Formula  Symmetry  Case  Functional  Remark  Average electron effective mass [m₀]
YSc2InN4  I-4m2  -  vdW-DF  -  0.34
SbNbC₂  -  two-dimensional crystal, uniaxially strained in-plane by +2.4%, normal to a shortest lattice vector  PBE+SOC  -  0.27
Au₆K₄S₅  P31m  -  PBEsol  -  0.58
ScAuI₄  C2/m  -  PBE  doubtful: the gap is so narrow that the bands may be inverted  0.75